First-principles data

We ran r²SCAN on Au4AgCa3 (P4/mmm, tetragonal) and found that its shear modulus μ is 20.9 GPa, its elastic modulus is 56.5 GPa, its Poisson ratio is 0.35, its mass density is 9.63 g/cm3, its modulus of hydrostatic compression is 63.7 GPa and its A^U is 0.61.

We ran r²SCAN on TiZrO4 (P2_12_12, orthorhombic) and found that its energy spacing of the two uppermost valence bands is 0.00 eV.

When Sr5NpN5 (C2) is calculated with r²SCAN, the electron effective mass m* is 1.50 mₑ.

When TaRu2Te6 (C2/m) is calculated with r2SCAN+rVV10, the total magnetic moment per atom is 0.04 μ_B/atom.

When antifluorite K2Se is calculated with r2SCAN+rVV10, the elastic tensor component C11 is 31.1 GPa, the elastic tensor component C12 is 12.3 GPa and the elastic tensor component C44 is 8.2 GPa.

When Li4NiV3P4O16 (Pm, monoclinic) is calculated with r2SCAN+U, the total magnetic moment per atom is 0.04 μ_B/atom.

We ran r2SCAN+U on Co2O3H3Br (C2/m, monoclinic) and found that its shear modulus μ is 25.5 GPa, its elastic modulus is 67.2 GPa, its Poisson ratio is 0.32, its mass density is 4.00 g/cm3, its modulus of hydrostatic compression is 61.6 GPa and its A^U is 0.95.

We ran r²SCAN on Rh6LaGe3As (P-6m2, hexagonal) and found that its As 4p contribution to N(E_F) in states per eV per As atom is 0.15.

When AlGa4Ni3La2 (P-4m2, tetragonal) is calculated with r²SCAN, the L* is 76, the colour parameter a* is 5, the b* value is 2 and the chroma C* is 5.

We ran HSE06 on AgHF5 (P-1, triclinic) and found that its theoretical bandgap energy is 1.75 eV.

When ScRuPdAl (F-43m) is calculated with r²SCAN, the cell volume per atom is 15.1 Å³/atom.

When InLa3Li3Si2 (P-62m, hexagonal) is calculated with r²SCAN, the Drude plasma energy ħΩ_p is 2.09 eV, the Fermi velocity v_F (rms) is 3.75 ×10⁵ m/s, the bulk resistivity × electron mean free path is 49.0 ×10⁻¹⁶ Ω m², the minimum plasma frequency is 1.32 eV, the highest plasma frequency ω_p in any direction is 3.11 eV and the ρλ product along the best axis is 27.1 ×10⁻¹⁶ Ω m².

When Ir6NiFe (P4/mmm, tetragonal) is calculated with r²SCAN, the cell volume per atom is 13.6 Å³/atom.

We ran r2SCAN+rVV10 on Cd2Ba2As3 (C2/m, monoclinic) and found that its electron effective mass m_n* (density of states) is 0.41 mₑ, its electron effective density of states (Nc) at 300 K is 6.6e+18 per cm³, its gap to the next-higher conduction band is 0.42 eV, its effective mass of a hole (m*_h) is 0.42 mₑ, its hole density-of-states effective mass is 1.1 mₑ and its N_v at 300 K is 2.9e+19 per cm³.

We ran r²SCAN on MoAl6Sr4O16 (I-4m2, tetragonal) and found that its B/G is 2.15, its longitudinal sound velocity is 6.71 km/s, its transverse elastic wave velocity v_t is 3.59 km/s, its average sound velocity is 4.01 km/s, its Debye temperature T_D is 476 K and its theoretical minimum κ_L is 1.2 W/m·K.

We ran r²SCAN on Cu6SrGe2 (P4/mmm, tetragonal) and found that its B_0 is 93 GPa.